First-principles data

near-interfacial As-centered dangling bond (back-bond atoms: 2 Ga) in Al<sub>2</sub>O<sub>3</sub>-covered, As-terminated GaAs(001), 0.7 Å into the GaAs from interface 1, the upper As-terminated (001) face of GaAs against Al2O3, total charge 0, reaction: As-H + H′2 → As-H′ + HH′
functional: RPBE
remark: one path at one site in one model; an end point may not be fully relaxed; more than one step, with one saddle converged; not checked against measurements
forward energy barrier: 0.74 eV

4H-SiC (P6<sub>3</sub>mc), complex of a gallium dopant on a silicon site and a vanadium dopant on a silicon site, 4H polytype, charge -1, spin 1/2, on the hexagonal site of Si and the quasi-cubic site of Si, about Cs symmetry, nucleus: Si with 4 C at 1.85 to 1.90 Å, 3.11 Å from the atom with the most spin, mean of 2 alike
functional: HSE06
remark: the isotropic part lacks core polarization
smallest-magnitude principal value of the ²⁹Si hyperfine tensor: -20.6 MHz
²⁹Si principal hyperfine coupling constant (intermediate in magnitude): -21.0 MHz
²⁹Si HF tensor principal value A<sub>ii</sub> (largest in magnitude): -25.8 MHz

CdCl<sub>2</sub> layer stacked antiparallel on ZrSe<sub>2</sub> in the stacking midway between AbC AcB and AbC BaC, stacking sequence read from the bottom up, capital letters denote anions, lattice-matched by strain
functional: LDA
remark: not checked against measurements
relative stacking energy (AbC AcB set to zero): 18.76 meV per unit cell
interlayer separation measured between the facing planes of atoms: 3.053 Å
ΔV (top vacuum − bottom vacuum): 84.9 mV

Nb<sub>2</sub>O<sub>5</sub> (amorphous), one Kr atom, at one cell's bottleneck, in a ring of 6 Nb and 6 O atoms, centred 2.06 Å from the nearest atom of the undisturbed glass, closest contact Kr to O 2.77 Å
functional: PBE0-D3(BJ) on r2SCAN+rVV10 geometries
remark: not checked against measurements; a learned potential made the glass; bonds of the glass change
gas permeation barrier, taken as the maximum insertion energy along the easiest path through the glass with respect to the free gas: 1.42 eV
activation energy for diffusion, from the most stable site to the top of the easiest path through the glass: 1.64 eV

bare anatase TiO2(101), O atom (bonded to C, and to Ti of the surface) of intact adsorbed acetone, coverage 0.86 per nm²
functional: r2SCAN+rVV10
interatomic distance between bonded O and C atoms: 1.23 Å
oxygen–titanium bond distance to the surface: 2.16 Å
height along the surface normal, measured from the adsorbate-free slab's topmost heavy atom: 1.2 Å

NiAl (Pm-3m), Nb randomly substituted for Al, 11.8 per 100 lattice sites, i.e. 24% of the Al sublattice, ferromagnetic initialization
functional: PBEsol
smallest nearest-neighbour separation between niobium atoms: 2.60 Å
shortest Nb–Al distance: 2.78 Å
shortest Nb–Ni distance: 2.40 Å
smallest nearest-neighbour separation between aluminum atoms: 2.69 Å
shortest Al–Ni distance: 2.27 Å
smallest nearest-neighbour separation between nickel atoms: 2.43 Å

reaction Co(iPr-amd)2* + H* → Co(iPr-amd)* + HiPr-amd* on Co/Si-terminated CoSi(100) precovered with 10.2 H per nm², 1.56 nm² cell, HiPr-amd: N,N'-diisopropylacetamidine, iPr-amd: N,N'-diisopropylacetamidinate
functional: rev-vdW-DF2
remark: this method missed its lab check on clean surfaces' barriers; close to its periodic image, so may depend on the cell's size; the barrier may be far too high, as the path may not begin at the reactant's lowest pose
transition-state energy relative to the separately adsorbed reactants: 1.50 eV

(101) surface of α-cristobalite SiO<sub>2</sub> with a single-silanol density of 4.9 nm⁻², Cl atom (in AlCl; bonded to Al) of the adsorbed product of the step O-H* + O-AlCl2* → (O)2AlCl* + HCl (earlier: AlCl3 monomer binds at O-H and loses Cl as HCl), adsorbed at a surface density of 0.61 × 10¹⁴ per cm²
functional: r2SCAN ΔSCF on r2SCAN+rVV10 geometries
remark: not checked against measurements; the product may have lower forms
Cl 2p3/2 binding energy shift relative to Cl bonded to Al in gas-phase AlCl<sub>3</sub>: -1.49 eV
initial-state component of the Cl 2p3/2 binding energy shift with respect to Cl bound to Al in gaseous AlCl<sub>3</sub>: -1.00 eV
final-state term of ΔBE(Cl 2p3/2) vs. gas-phase AlCl<sub>3</sub> (reference Cl bonded to Al): -0.49 eV

gaseous InCl2(iPr-amd), name: dichloro(N,N'-diisopropylacetamidinato)indium
functional: r2SCAN-D4//ωB97X-D3(BJ)
remark: not checked against measurements
vertical ionization energy: 7.99 eV
adiabatic ionization potential: 7.64 eV
adiabatic electron affinity (EA_a): 1.18 eV
anion VDE: 2.37 eV

amino-functionalized (001) facet of monoclinic-phase HfO<sub>2</sub>, carrying 3.8 NH<sub>2</sub> bridges and 3.8 OH bridges per nm², surface Hf atom (bonded to 5 O and N, and to O of the adsorbate; 1.2 Å below the adsorbate-free surface's top heavy atom) beside adsorbed atomic O, adsorbed at a surface density of 0.95 × 10¹⁴ per cm²
functional: r2SCAN+rVV10
remark: the surface is metastable, as it has a lower form; at best metastable, as a reacted form is lower; a bond of the surface opens
min. Hf-O bond distance: 2.02 Å
d<sub>max</sub>(Hf–O): 2.30 Å
interatomic distance between bonded Hf and N atoms: 2.24 Å
surface–adsorbate Hf–O bond length: 2.07 Å

a Ga dangling bond (backed by three N) near the interface of Si3N4 on the polar faces of GaN, 0.6 Å into the GaN from interface 1, the Ga face, (0001), of GaN against Si3N4, total charge 0, reaction: Ga• + H2 → Ga-H + H
functional: HSE06
remark: one path at one site in one model; an end point may not be fully relaxed; not checked against measurements
ΔE<sub>rxn</sub> (separated reactants → separated products): 1.05 eV

BHN(C(CH<sub>3</sub>)(NCH<sub>3</sub>))(CH<sub>3</sub>)* → Me-amd* + BH* on the Co(0001) surface, Me-amd: N,N'-dimethylacetamidinate
functional: r2SCAN+rVV10//rev-vdW-DF2
remark: not checked against measurements
surface reaction energy ΔE, each adsorbate in its own cell: 0.46 eV

hydroxylated α-Al2O3(0001), with 15.3 bridging OH per nm², reaction O-H* + AlH3(NMe3) → O-AlH2(NMe3)* + H2 (first ligand exchange), 1.37 nm² cell
functional: HSE06-D3(BJ)//r2SCAN+rVV10
remark: not checked against measurements
adsorption energy prior to reaction (negative values indicate binding): -1.25 eV
energy of the separated products relative to the separated reactants: -1.57 eV
reaction energy ΔE at the best site sampled, with reactants and products at infinite separation: -1.88 eV
pre-desorption reaction energy E<sub>rxn</sub> (vs. separated reactants): -1.68 eV
gaseous product desorption energy: 0.11 eV

wurtzite GaN (P63mc), Al on Ga's site next to interstitial H, net spin 1 μB at charge 0 and 0 μB at charge -1
functional: HSE06
remark: one charge is never the lowest (negative U); the pair isn't bound at some charges; such barriers missed their lab check, and real ones can be far lower
classical barrier to electron trapping by the defect in charge state 0, from configuration-coordinate curves: 0.01 eV
activation barrier for capture of an electron at charge 0, Marcus model: 0.02 eV
ΔE<sub>b</sub> for h⁺ capture (Marcus), initial charge state -1: 0.18 eV

gallium zinc oxide (amorphous, 2 Ga per 1 Zn), Ga atom (bonded to 4 O; 3.32 Å from the defect) at an O vacancy holding two H (charge 0; as two H on metals; the missing O was bonded to 2 Ga and 1 Zn; nearest metals Ga at 2.0 Å, Zn at 2.0 Å, Ga at 2.3 Å, Ga at 3.2 Å and Ga at 3.2 Å)
functional: r²SCAN
remark: such values missed their lab check; a learned potential made the glass
C_Q(⁷¹Ga): -16.1 MHz
quadrupolar asymmetry parameter η<sub>Q</sub>: 0.86

SiBrI* → SiBr* + I* on the Mo/Si-terminated (110) surface of tetragonal MoSi<sub>2</sub>
functional: harmonic transition-state theory on rev-vdW-DF2
remark: this method missed its lab check on barriers; no saddle, as the path falls straight to the products
log10 k<sub>f</sub>(200 °C) in s⁻¹: 11.9
log10 k<sub>f</sub>(300 °C) in s⁻¹: 12.0
log10 k<sub>f</sub>(400 °C) in s⁻¹: 12.1
base-10 logarithm of the per-site reverse rate constant in s⁻¹ at 300 °C and unit coverages: 11.1

aqueous [Sn(C2O4)2(H2O)2], octahedral, singlet, ligand bound by 4 carboxyl O; ligand, in any protonation state: oxalate
functional: B3LYP-D4/C-PCM with no outer waters
O–H bond length of the H with the most positive partial charge: 0.977 Å
ZPE correction: 272.8 kJ/mol
Sn coordination number: 6

R3m-phase InGaZnO<sub>4</sub> doped on the Ga site at B/(B + Ga) = 11.1 at.% (1.4×10²¹ B atoms/cm³), host crystal with unmixed Ga and Zn layers at its undoped r2SCAN lattice constants, regularly spaced neutral dopants on sites with mirror symmetry only, without spin-orbit effects
functional: TASK on r2SCAN geometries
remark: not checked against measurements; another form is close in energy, and other methods may prefer it; the valence band edge is ill-defined
change in energy with doping of the lowest level arising from valence band edge splitting: -0.249 eV
VBM spectral weight (lowest split component): 42 %
energy of the second-lowest VBM-derived level in the doped crystal relative to the undoped VBM: 0.297 eV
weight of the second-lowest split VBM level in the spectral function: 21 %
shift of the third-lowest valence-band-edge sublevel upon doping: 0.340 eV
spectral weight of the third-lowest split valence-band-edge level: 18 %

TeO<sub>2</sub> (amorphous), reaction Te-O + HF → Te-F + H-O of one molecule with one Te-O bond, one bond selected for low E<sub>TS</sub>, r = 2.13 Å, CN(attacked Te) = 4 O, CN(leaving O) = 2 Te, θ(Te–O–Te) = 112°
functional: r2SCAN+rVV10
remark: this method missed its lab check on reaction energies; a learned potential made the glass; the molecule splits at another bond first
change in Gibbs free energy on reaction at 1 bar per gaseous species and 25 °C: -0.29 eV
change in Gibbs free energy on reaction at 1 bar per gaseous species and 400 °C: 0.26 eV
change in Gibbs free energy on reaction at 1 bar per gaseous species and 900 °C: 0.96 eV

carbon on oxygen's site with extra hydrogen near the interface of amorphous SiO<sub>2</sub> on amorphous InGaZnO<sub>4</sub>, model 2, 1.9 Å deep in a-InGaZnO<sub>4</sub>, measured from interface 1
functional: HISS
remark: one site in one model; one charge is only metastable; the passivant doesn't stay bonded at the defect; includes a wider rearrangement of the stack; an unsure charge correction; its depth differs with its charge; the same calculation in HSE06 missed its lab check
ε(+5/+4) − E<sub>VBM</sub>, a-InGaZnO<sub>4</sub>: 5.41 eV

dangling bond on a Si atom bonded to three N, near the SiO<sub>2</sub>/Si<sub>3</sub>N<sub>4</sub> interface, 2.0 Å into the amorphous Si3N4 from interface 1, total charge +1, reaction: Si-H → bare Si + H on a nearby anion
functional: HSE06 + transition-state theory with a kT/h prefactor
remark: one path at one site in one model; may include a change elsewhere in the stack; not checked against measurements
log10 k<sub>r</sub> (s⁻¹, ZPE-corrected, T = 125 °C): 5.7
log10 k<sub>r</sub> (s⁻¹, ZPE-corrected, T = 400 °C): 8.9

amorphous In-Ga-Zn-O (In:Ga:Zn = 3:1:1), Ga atom (neighbours O at 1.82, 1.82 and 1.91 Å; H at 1.56 Å; nearest metal In at 3.01 Å; 1.56 Å from the defect) at an O vacancy holding one H (charge +1; as H on metal; the missing O was bonded to 2 In, 1 Ga and 1 Zn; nearest metals Ga at 1.7 Å, In at 2.2 Å, In at 2.3 Å, Zn at 2.7 Å and Ga at 3.2 Å)
functional: LAK ΔSCF on r2SCAN geometries
remark: not checked against measurements; a learned potential made the glass; includes a lasting rearrangement of the glass; without the cell's charged background, about 0.2 eV higher per unit of positive charge
Ga 2p chemical shift in binding energy, referenced to the average of all Ga sites in the defect-free film: 0.26 eV

gas-phase dissociation Sc(OH)(OEt)2⁻ → Sc(OEt)2⁻ + OH
functional: ωB97M-V//ωB97X-D3(BJ)
remark: not checked against measurements
energy change on dissociation at 0 K: 4.90 eV

reaction Ru(CH2CHCH2)2(cod)* → Ru(CH2CHCH2)(cod)* + CH2CHCH2* on Ru(0001) precovered with 10.1 H per nm², 1.59 nm² cell, cod: 1,5-cyclooctadiene
functional: optB88-vdW//rev-vdW-DF2
remark: the same calculation in rev-vdW-DF2 missed its lab check on clean surfaces' barriers; the search may have missed a lower arrangement of the layer
transition-state energy relative to the adsorbed reactant: 0.71 eV